Computed values

monoclinic In(NO₃)₃ (indium nitrate) (Cc)
functional: r2SCAN meta-GGA
mean Bader charge (In): 2.09 e
mean Bader charge (N): 0.91 e
mean Bader charge (O): -0.53 e

hexagonal Co₃Ge₂Sc (P6/mmm)
functional: r2SCAN meta-GGA
colour CIELAB (L*): 78
colour CIELAB (a*): -1
colour CIELAB (b*): 9
colour CIELAB (C*): 9

tetragonal Ge₃InMg₄Sr₂ (P-4m2)
functional: r2SCAN meta-GGA
mean Bader charge (Sr): 1.36 e
mean Bader charge (Mg): 1.47 e
mean Bader charge (In): -1.28 e
mean Bader charge (Ge): -2.44 e

monoclinic CuO₅Ti₂ (C2/c)
functional: r2SCAN+U
mean Bader charge (Cu): 1.27 e
mean Bader charge (Ti): 2.37 e
mean Bader charge (O): -1.20 e

cubic Br₁₂Cs₄Mn₃Tl (Im-3m)
functional: r2SCAN+U+rVV10
mean electron mass: 0.29 m_e

BaLa2Zn6 (P6/mmm)
functional: r2SCAN meta-GGA
width of hyperbolic range: 0.00 eV
mean interband ε2 from 800 to 2500 nm: 39

monoclinic AlBa₂PSi (P2₁/m)
functional: r2SCAN+rVV10
distance to the next valence band: 0.32 eV

hexagonal Mo₃O₈Zn₂ (P6₃mc)
functional: r2SCAN+U
electrons per atom (filled shells, Zn 3d): 9.9
band centre from the valence band top (filled shells, Zn 3d): -4.94 eV
electrons per atom (filled shells, Mo 4d): 3.9
band centre from the valence band top (filled shells, Mo 4d): -3.38 eV
electrons per atom (filled shells, O 2p): 5.0
band centre from the valence band top (filled shells, O 2p): -3.82 eV